Computed values

Q: What does PBE give for GaAlO<sub>3</sub> [No. 8] (+4.5% [100] uniaxial strain)?
A: The longest distance from Al to its first shell of neighbours is 2.076 Å and the mean transverse strain is -1.224 %.